Computed values

When Cl substituting for Al at the Σ3 (111)[1-10] symmetric tilt grain boundary in CsCl-type RhAl (one solute atom per 0.61 nm²) is calculated with RPBE (remark: not checked against measurements), the E_seg at the most stable segregation site, relative to a substitutional site in bulk RhAl (negative if bound) is -1.18 eV.